Simulation summary

## BaAgCd2F8 (P-1)
DFT (r2SCAN) results
formation energy relative to the convex hull: 66 meV atom⁻¹
atomization energy per atom: 3.74 eV/atom
volumetric mass density: 5.59 g/cm3

## Al1 O6 Ti1 V1 (P42nm, tetragonal)
hybrid DFT (HSE06) results
calculated band gap: 2.40 eV

## Mo2RuAl (Immm)
DFT (r2SCAN) results
L* value: 79
redness (a*): -1
colour coordinate b*: -3
C*: 3

## C14H6Br2S4 (P21/c, monoclinic)
r2SCAN+rVV10 results
electric field gradient (EFG) V_zz at bromine nuclei: 76.8 ×10²¹ V/m²
η_Q(Br): 0.06
magnitude of e²qQ/h at the Br site: 573 MHz
position of the highest-frequency peak in the bromine NQR spectrum: 287 MHz

## Pd1 Sm1 Zn1 (P-62m, hexagonal)
DFT (r2SCAN) results
absorptive part of the interband relative permittivity at 0.5 eV: 101
absorptive part of the interband relative permittivity at 0.75 eV: 58
absorptive part of the interband relative permittivity at 1 eV: 39
absorptive part of the interband relative permittivity at 1.25 eV: 22
absorptive part of the interband relative permittivity at 1.5 eV: 18
absorptive part of the interband relative permittivity at 2 eV: 13

## Na3 O8 Sn1 Tl3 (R-3m, rhombohedral)
DFT (r2SCAN) results
volume: 14.1 Å3/atom

## Na3AsOS3 (Cmc21)
r2SCAN shifted to the HSE06 gap results
E_onset (direct absorption, α = 1/μm): 3.67 eV
calculated absorption onset energy minus bandgap: 0.26 eV
E_onset (direct absorption, α = 10/μm): 4.03 eV
absorption coefficient at 589 nm from direct transitions: 0.00 per μm
ideal solar cell efficiency for a 0.5 μm thick absorber with direct absorption only: 0.7 %

## Mo1 Ta3 Ti1 (Cm, monoclinic)
DFT (r2SCAN) results
absorption cross section per unit volume of a small sphere in water from 400 to 700 nm: 14 μm²/μm³
absorption cross section per unit volume of a small sphere in water from 700 to 1350 nm: 4.3 μm²/μm³